First-principles data

At the MACE-MPA-0 (machine-learned potential) level, TiTa₂Si₂ in P4/mbm shows an elastic stiffness c44 of 171.5 GPa, a polycrystalline Poisson's ratio ν (Hill average) of 0.245, a polycrystalline longitudinal sound velocity of 6.015 km/s, an aggregate shear-wave velocity V_S of 3.494 km/s and a Debye temperature from elastic constants of 466.1 K. At the MACE-MPA-0 (machine-learned potential) level, V₇Rh in I4/mmm (under biaxial strain of -2% in the (001) plane) shows a volume of 13.2 A^3/atom. At the DFT-PBEsol level, WRuNi₂Ge₂ in P4mm shows a volume of 13.1 A^3/atom. According to DFT (LDA), HfMnIr₂Co₂Ga₂ in P4̄m2 has a volume of 13.1 A^3/atom.